Simulation summary

When Y9Sn4Se10 (space group C2/m) is calculated with r2SCAN, the width of the hyperbolic range of photon energy is 0.77 eV, the chroma C* is 5, the lightness L* is 59, the redness a* is 0.00, the yellowness b* is 5 and the least plasma energy over polarisations is 0.28 eV. We ran r2SCAN on In3Ga4 (space group Pbcm) and found that its width of the hyperbolic range of photon energy is 0.00 eV, its chroma C* is 0.0, its lightness L* is 95, its redness a* is 0.00, its yellowness b* is 0.0 and its least plasma energy over polarisations is 5.75 eV. When ordered Ti3Ta2.5Nb0.5N7 (space group P1) is calculated with r2SCAN, the width of the hyperbolic range of photon energy is 0.00 eV, the chroma C* is 27, the lightness L* is 83, the redness a* is -2, the yellowness b* is 27 and the least plasma energy over polarisations is 1.61 eV. When Ta2WRu (space group Fm-3m) is calculated with r2SCAN, the width of the hyperbolic range of photon energy is 0.00 eV, the chroma C* is 6, the lightness L* is 84, the redness a* is 0.00, the yellowness b* is 6 and the least plasma energy over polarisations is 3.85 eV.